First-principles data

K2HgZn3F12 (C2/m) / r²SCAN / ΔEf -2.3 eV atom⁻¹
NaNiUSe3 (Cmcm) / r²SCAN / ΔEf -1.2 eV atom⁻¹
AgAu₉Sn₂ (P1̄, no. 2) / r²SCAN / ΔEf 0.0 eV atom⁻¹
Sc₂Cr₂Co₁₅ (R3̄m, no. 166) / r²SCAN / ΔEf 0.0 eV atom⁻¹
Pd₅AlSb (P4/mmm, no. 123) / r²SCAN / ΔEf -0.6 eV atom⁻¹
TiRhPtZn (I-4m2) / r²SCAN / ΔEf -0.9 eV atom⁻¹
ordered Mg₀.₅Zn₁.₅IrSi (P3m1, no. 156) / r²SCAN / ΔEf -0.5 eV atom⁻¹
Y₉InSi₃S₂₁ (R3, no. 146) / r²SCAN / ΔEf -1.9 eV atom⁻¹
AgNi₂TeO₆ (P1, no. 1) / r2SCAN+U / ΔEf -1.0 eV atom⁻¹
niobium(IV) oxychloride (NbOCl₂) (C2, no. 5) / r2SCAN+rVV10 / ΔEf -2.1 eV atom⁻¹ [experiment: formation enthalpy -185.1 kcal/mol (298 K)]
Mg6Co16Si7 (Fm-3m) / r²SCAN / ΔEf -0.2 eV atom⁻¹
CaZn₅Al₂ (Immm, no. 71) / r²SCAN / ΔEf -0.2 eV atom⁻¹
CaMg₂Rh₂ (P4/mbm, no. 127) / r²SCAN / ΔEf -0.4 eV atom⁻¹
Cd₂PtPuO₆ (C2/m, no. 12) / r2SCAN+U / ΔEf -1.7 eV atom⁻¹
Fe₄CoB₂P (I4/mcm, no. 140) / r²SCAN / ΔEf -0.3 eV atom⁻¹
K₃ErSc₂Te₆ (C2/m, no. 12) / r2SCAN+rVV10 / ΔEf -1.5 eV atom⁻¹